When BaCuPbO4 (barium copper lead oxide) in I4mm is calculated with SevenNet-l3i5 (machine-learned potential) (remark: without LO-TO splitting), the highest optical phonon frequency at Γ is 482 cm-1. When ordered ZnSe0.5Te0.5 in Pmn21 is calculated with Stillinger-Weber (force field) (remark: without LO-TO splitting), the highest optical phonon frequency at Γ is 320 cm-1. We ran SevenNet-l3i5 (machine-learned potential) on Ce3ZrO8 (cerium zirconium oxide) in C2/m (at a pressure of 20 GPa) (remark: without LO-TO splitting) and found that its highest optical phonon frequency at Γ is 632 cm-1. When In3Te2S in I4/mmm is calculated with GGA-PBEsol (remark: without LO-TO splitting), the highest optical phonon frequency at Γ is 198 cm-1.